{"compound": "intermetallic ScRh₃Al₂", "space_group": "P4/mmm", "method": "r²SCAN", "ρλ product along the least favorable axis [×10⁻¹⁶ Ω m²]": 27.1}
{"compound": "intermetallic BaAg₂In", "space_group": "R-3m", "method": "r²SCAN", "mean Bader effective charge QB of Ba [e]": 1.28, "mean Bader effective charge QB of Ag [e]": -0.56, "mean Bader effective charge QB of In [e]": -0.15}
{"compound": "scandium tungsten indium carbide (Sc₄W₂In₃C₃)", "space_group": "C2/c", "method": "r²SCAN", "Fermi-level DOS projected onto Sc 3d orbitals (per eV per Sc atom)": 0.37, "Fermi-level DOS projected onto W 5d orbitals (per eV per W atom)": 0.53, "Fermi-level DOS projected onto In 5s orbitals (per eV per In atom)": 0.046, "Fermi-level DOS projected onto In 5p orbitals (per eV per In atom)": 0.19, "Fermi-level DOS projected onto C 2p orbitals (per eV per C atom)": 0.087}
{"compound": "intermetallic Ag₄SnBi", "space_group": "F-43m", "method": "r²SCAN", "bulk modulus [GPa]": 78}
{"compound": "Bi₃(Se₂O₅)(SeO₃)₃F", "space_group": "P2₁", "method": "r²SCAN shifted to the HSE06 gap + SOC", "direct absorption onset at α = 1 μm⁻¹ [eV]": 4.30, "calculated optical absorption onset relative to Eg [eV]": 0.01, "direct absorption onset at α = 10 μm⁻¹ [eV]": 4.46, "direct contribution to the absorption coefficient at 589 nm [per μm]": 0.00, "η_max of an ideal 0.5 μm thick solar cell (direct transitions only) [%]": 0.0}
{"compound": "AuSnSe2", "space_group": "R-3m", "method": "r²SCAN", "Fermi-level DOS projected onto Au 5d orbitals (per eV per Au atom)": 0.096, "Fermi-level DOS projected onto Sn 5s orbitals (per eV per Sn atom)": 0.15, "Fermi-level DOS projected onto Sn 5p orbitals (per eV per Sn atom)": 0.094, "Fermi-level DOS projected onto Se 4p orbitals (per eV per Se atom)": 0.20}
{"compound": "C₃₈H₂₂Br₂N₂O₆Zn", "space_group": "P-1", "method": "r²SCAN+rVV10 shifted to the HSE06 gap", "calculated optical absorption onset relative to Eg [eV]": 0.02, "direct absorption onset at α = 10 μm⁻¹ [eV]": 2.28, "direct contribution to the absorption coefficient at 589 nm [per μm]": 0.00, "η_max of an ideal 0.5 μm thick solar cell (direct transitions only) [%]": 12.3}
{"compound": "intermetallic Sc₂RuAg₂", "space_group": "I4/mmm", "method": "r²SCAN", "imaginary dielectric function ε2 (interband only) at 0.5 eV": 57, "imaginary dielectric function ε2 (interband only) at 0.75 eV": 35, "imaginary dielectric function ε2 (interband only) at 1 eV": 33, "imaginary dielectric function ε2 (interband only) at 1.25 eV": 28, "imaginary dielectric function ε2 (interband only) at 1.5 eV": 21, "imaginary dielectric function ε2 (interband only) at 2 eV": 15}